Computed values

Within rev-vdW-DF2, Si₂GeO₆ in No. 5 is found to have a m_e* of 0.52 m_e.

V3PdCu3Mg in P4mm (-2.4% biaxial strain in the (001) plane) was studied in DFT (PBEsol), where its E_strain equals 7.875 meV per atom and its average in-plane normal stress (+ tensile, − compressive) equals -4.155 GPa.

Experiment gives unstrained In2O3 (cubic, Ia-3) a band gap of 2.8 eV. Within r2SCAN meta-GGA, In2O3 in Pbcn (+1.5% biaxial strain in the (001) plane) is found to have a calculated bandgap energy of 1.42 eV.

Within DFT (PBEsol), ordered In₀.₅Al₀.₅As₀.₅P₀.₅ in No. 25 (uniaxial strain ε = +2% along [100]) is found to have a cell volume per atom of 24.6 Å3/atom.

the barium tin titanium oxide Ba₃SnTi₂O₉ in No. 123 was studied in DFT (PBE), where its cell volume per atom equals 13.5 Å3/atom.

the calcium zinc oxide CaZn₃O₄ in No. 38 ((010) biaxial strain, ε = -1%) was studied in DFT (PBEsol), where its cell volume per atom equals 13.5 Å3/atom.

Zr2Ga in I4/mcm was studied in MACE-MPA-0 (machine-learned potential) (remark: without LO-TO splitting), where its ω_max(Γ) equals 161 cm⁻¹.

Within PW91, AuInSe2 in I4/mcm (remark: doubtful) is found to have a density of electronic states g(E) within roughly 0.2 eV on either side of the Fermi level of 0.158 states/eV per atom.

Within DFT (PBE), intermetallic Ag₂CuSn in No. 25 (+3% (010) biaxial strain, out-of-plane dimension fixed) is found to have a density of electronic states g(E) within roughly 0.2 eV on either side of the Fermi level of 0.297 states/eV per atom and an average in-plane normal stress (+ tensile, − compressive) of 4.690 GPa.

Measurements on unstrained AlN (wurtzite, P63mc) find a band gap of 6.2 eV (300 K, direct). Within PBE0, wurtzite AlN (uniaxial strain ε = +2% along [0001]) is found to have a calculated E_g (direct) of 6.248 eV.

ordered Sc₀.₅In₀.₂₅Ga₀.₂₅N in No. 47 was studied in DFT (PBEsol), where its cell volume per atom equals 11.2 Å3/atom.

intermetallic MnFeAu₂ in No. 47 (in the unit cell of MnFePt₂) was studied in DFT (PBEsol), where its net magnetization equals 0.00 μB per atom.

Within PBE0@PBE, the barium calcium sulfide BaCa₂S₃ in No. 164 (in the unit cell of BaSr₂S₃) is found to have a calculated E_g (direct) of 4.552 eV.

Within DFT (PBE), BiSbTe₃ in No. 9 (pressurized to 1 GPa) is found to have a lattice parameter a of 11.42 Å, a unit cell dimension b of 8.004 Å, a unit-cell edge length c of 7.779 Å, a density ρ of 6.997 g/cm3, a nearest-neighbor distance averaged over all atoms of 2.943 Å and a d_min(Bi–first shell) of 3.015 Å.

Within GFN1-xTB (tight binding), Ga4Al2P3As3 in P3m1 is found to have a cell volume per atom of 22.6 Å3/atom.

KMgF₃ fluoroperovskite ((001) biaxial strain, ε = +1.2%) was studied in GW (G0W0@PBE), where its calculated bandgap energy equals 10.96 eV.

ordered Mg₀.₅Hg₀.₅S in No. 160 (uniaxial strain ε = -2.4% along [112̄0]) was studied in PBE+D3, where its E_strain equals 1.829 meV per atom and its applied uniaxial stress (σ > 0 for tension) equals -1.003 GPa.

Within r2SCAN meta-GGA, In4P2AsSb in Amm2 is found to have a calculated bandgap energy of 0.00 eV.

the titanium tantalum tungsten nitride Ti₂TaWN₄ in No. 156 (+3% (0001) biaxial strain, out-of-plane dimension fixed) was studied in MACE-MPA-0 (machine-learned potential), where its E_strain equals 39.36 meV per atom and its average in-plane normal stress (+ tensile, − compressive) equals 19.11 GPa.

Within DFT (PBE), the tungsten chromium oxide WCrO₄ in No. 71 (+3% [001]/[010] shear strain) is found to have a density of electronic states g(E) within roughly 0.4 eV on either side of the Fermi level of 0.193 states/eV per atom, a maximum local spin moment of 2.674 μB, an E_strain of 22.44 meV per atom and a tangential stress of 3.083 GPa.

EuGe2-type CaSi₂ in No. 164 was studied in DFT (PBEsol), where its density of electronic states g(E) within roughly 0.2 eV on either side of the Fermi level equals 0.203 states/eV per atom.

Within DFT-LDA, AsB₃O₆ in No. 5 is found to have a m_e* of 1.22 m_e.

ordered AlP₀.₆₂₅As₀.₃₇₅ in No. 6 was studied in DFT (PBEsol), where its harmonic average of the effective mass of holes over crystal directions equals 0.347 m_e.

intermetallic PdPtSn₈ in No. 21 (uniaxial strain ε = -1.5% along [100]) was studied in DFT (PBE), where its cell volume per atom equals 25.3 Å3/atom.

the lithium niobium bismuth oxide Li₂NbBiO₆ in No. 148 ((0001) biaxial strain, ε = +4.5%) was studied in DFT (PBE), where its density ρ equals 5.689 g/cm3, its nearest-neighbor distance averaged over all atoms equals 2.033 Å, its d_min(O–first shell) equals 2.007 Å, its longest center-to-vertex distance in the O coordination polyhedron equals 2.163 Å and its perpendicular strain ε_⊥ along the (0001) normal equals -5.091 %.

Within r2SCAN meta-GGA, WSi2 in P6/mmm (remark: doubtful: it includes the strain energy of another functional's geometry) is found to have a total-energy difference E − E_P6222 of 673.7 meV per atom.

ordered Ge₀.₁₂₅Si₀.₈₇₅ in No. 160 ((0001) biaxial strain, ε = -3%) was studied in DFT-LDA, where its cell volume per atom equals 19.2 Å3/atom.

Mo4S7Se in Cm (+1% uniaxial strain along [010]) was studied in PBE+D3(BJ), where its cell volume per atom equals 17.7 Å3/atom.

intermetallic PdCuTi₄ in No. 123 was studied in MACE-MPA-0 (machine-learned potential), where its Hill shear modulus equals 19.57 GPa, its VRH-averaged elastic modulus E equals 54.69 GPa, its elastic stiffness constant C11 equals 130.3 GPa, its elastic stiffness constant C12 equals 59.08 GPa, its elastic stiffness constant C13 equals 81.64 GPa and its elastic stiffness constant C33 equals 94.87 GPa.

the titanium vanadium oxide TiVO₄ in No. 65 (+1.6% (100) biaxial strain, out-of-plane dimension fixed) was studied in DFT (PBE), where its calculated bandgap energy equals 0.00 eV.

ordered Sn₀.₄Si₀.₆C in No. 160 was studied in MACE-MPA-0 (machine-learned potential), where its Hill shear modulus equals 96.37 GPa, its VRH-averaged elastic modulus E equals 242.5 GPa, its elastic stiffness constant C11 equals 293.8 GPa, its elastic stiffness constant C12 equals 86.16 GPa, its elastic stiffness constant C13 equals 91.57 GPa and its elastic stiffness constant C33 equals 390.0 GPa.

the hafnium niobium nitride HfNb₂N₃ in No. 139 ((110) biaxial strain, ε = +1%) was studied in r2SCAN meta-GGA, where its cell volume per atom equals 11.3 Å3/atom.